Computed values

Calculations on TaSc10Ge5 (space group Amm2) (middle pair) with DFT-LDA yield a density of states within about 0.4 eV of the Fermi level of 0.877 states/eV per atom.
With HSE06 hybrid DFT, we obtain for a neutral Pd-on-Mo antisite in PdPt6Mo (space group P4/mmm) (32-atom cell) a density of states within about 0.4 eV of the Fermi level of 0.810 states/eV per atom.
With vdW-DF-cx, we obtain for a neutral missing Se atom (next to 3 Ga and 3 In) in GaIn4Te3Se2 (space group Cm) (30-atom cell) a density of states within about 0.4 eV of the Fermi level of 0.359 states/eV per atom.
Calculations on AlW4 (space group I4/m) with r2SCAN+SOC yield a density of states within about 0.4 eV of the Fermi level of 0.452 states/eV per atom.
Calculations on Ni3PdCa2As4 (space group P-4m2) with HSEsol yield a density of states within about 0.4 eV of the Fermi level of 0.404 states/eV per atom.
Calculations on Cl substituting for Br (site 3 of 4) in Sc7CBr12 (space group R3) (1 in 24) with HSE12s (remark: doubtful: the cells may differ in a second way, such as a distortion that only some of them made, so their differences needn't come from the stated change) yield a density of states within about 0.4 eV of the Fermi level of 0.278 states/eV per atom.
Calculations on a neutral O self-interstitial in Bi2IrLiO6 (space group R3) (30-atom cell) with DFT-LDA yield a density of states within about 0.4 eV of the Fermi level of 0.387 states/eV per atom.
With HSE06 hybrid DFT, we obtain for Zr on the Sr site in tetragonal RuSrO3 (space group I4/mcm) (1 in 8) a density of states within about 0.4 eV of the Fermi level of 0.087 states/eV per atom, a spin polarisation near the Fermi level of -99.95 %, a net spin moment of the cell of 14 μB and a largest spin moment on one atom of 1.145 μB.
Calculations on GaCuMg4 (space group I422) with rev-vdW-DF2 yield a density of states within about 0.4 eV of the Fermi level of 0.374 states/eV per atom.
With DFT (PBEsol), we obtain for Fe3ZrB2 (space group P6/mmm) (remark: doubtful: it relaxed to a cell whose proportions differ from the given one's by over 8%) a density of states within about 0.4 eV of the Fermi level of 0.836 states/eV per atom, a spin polarisation near the Fermi level of -37.96 % and a largest spin moment on one atom of 0.902 μB.
Calculations on a neutral missing Al atom in Al2CuRh (space group Fm-3m) (32-atom cell) with r2SCAN meta-GGA yield a density of states within about 0.4 eV of the Fermi level of 0.348 states/eV per atom.
With mBEEF, we obtain for a neutral Al vacancy (next to 6 Al, 2 Cu and 6 Ni) in PtNi4CuAl6 (space group P4mm) (24-atom cell) a density of states within about 0.4 eV of the Fermi level of 0.423 states/eV per atom.
Calculations on Pb on the Ga site in GaAgPdPt (space group P4mm) (1 in 8) with HSE06 hybrid DFT yield a density of states within about 0.4 eV of the Fermi level of 0.219 states/eV per atom.
With LAK, we obtain for a neutral Rh-on-In antisite in In3RhIrTi3 (space group P-6) (24-atom cell) a density of states within about 0.4 eV of the Fermi level of 0.544 states/eV per atom.
Calculations on Mo3W4Ta (space group Pmmm) with r2SCAN meta-GGA yield a density of states within about 0.4 eV of the Fermi level of 0.418 states/eV per atom.
With OFR2, we obtain for IrRuLaP2 (space group I-4m2) a density of states within about 0.4 eV of the Fermi level of 0.472 states/eV per atom.
With r2SCAN meta-GGA, we obtain for LaBiFe2O6 (space group R32) a density of states within about 0.4 eV of the Fermi level of 0.183 states/eV per atom, a spin polarisation near the Fermi level of -33.78 % and a largest spin moment on one atom of 4.138 μB.
Calculations on Al8Au4CaSi (space group P4mm) with DFT (PBEsol) yield a density of states within about 0.4 eV of the Fermi level of 0.278 states/eV per atom.
Calculations on Cu3Sb (space group R-3m) with TM (remark: doubtful) yield a density of states within about 0.4 eV of the Fermi level of 0.270 states/eV per atom.
With r2SCAN meta-GGA, we obtain for Nb substituting for Cu in theta-Al2Cu (space group I4/mcm) (25% Nb) a density of states within about 0.4 eV of the Fermi level of 0.391 states/eV per atom.
With SCAN+rVV10, we obtain for Hf on the Zr site in Ta2ZrSi2 (space group P4/mbm) (1 in 6) a density of states within about 0.4 eV of the Fermi level of 0.292 states/eV per atom.
Calculations on SrLaTi2O6 (space group Pmn21) with HSE06 hybrid DFT yield a density of states within about 0.4 eV of the Fermi level of 0.245 states/eV per atom.
Calculations on Sn on the Al site in AlIn3AsSb3 (space group P3m1) (1 in 4) with HSE06 hybrid DFT yield a density of states within about 0.4 eV of the Fermi level of 0.066 states/eV per atom.
Calculations on Ru on the Co site in AlCo2Si2 (space group P-3m1) (1 in 12) with r2SCAN+rVV10 yield a density of states within about 0.4 eV of the Fermi level of 0.345 states/eV per atom.
Calculations on V substituting for Pt in L10 NiPt (space group P4/mmm) (1 in 16) with r2SCAN meta-GGA (remark: doubtful) yield a density of states within about 0.4 eV of the Fermi level of 1.009 states/eV per atom, a spin polarisation near the Fermi level of -57.66 %, a net spin moment of the cell of 16.51 μB and a largest spin moment on one atom of 1.540 μB.
Calculations on Ge on the S site in Cu3AsS4 (space group P-43m) (1 in 16) with MS-PBEl (remark: doubtful: the average over energy may be far from the value at the Fermi level itself, and can even change the other way) yield a density of states within about 0.4 eV of the Fermi level of 0.363 states/eV per atom.
Calculations on InBPAs (space group Pmm2) with TM yield a density of states within about 0.4 eV of the Fermi level of 0.102 states/eV per atom.
With HSE06 hybrid DFT, we obtain for Cr2Pd9Sb (space group P4/mmm) a density of states within about 0.4 eV of the Fermi level of 0.493 states/eV per atom, a spin polarisation near the Fermi level of 11.56 % and a largest spin moment on one atom of 3.561 μB.
Calculations on AgMo5 (space group C2/m) with r2SCAN+SOC yield a density of states within about 0.4 eV of the Fermi level of 0.630 states/eV per atom.
With r2SCAN+SOC, we obtain for the (11-20) surface plane of AlCuZr (space group P-6m2) (8.4 Å film) a density of states within about 0.4 eV of the Fermi level of 0.804 states/eV per atom.
With DFT (PBEsol), we obtain for B substituting for O in La2Y2Ge2O (space group I4/mmm) (1 in 5) (remark: doubtful: the average over energy may be far from the value at the Fermi level itself, and can even change the other way) a density of states within about 0.4 eV of the Fermi level of 0.683 states/eV per atom.
Calculations on Au on the Mg site (14-fold site) in Al2Mg6Ba (space group P4/mmm) (8.33% Au) with r2SCAN-L yield a density of states within about 0.4 eV of the Fermi level of 0.443 states/eV per atom.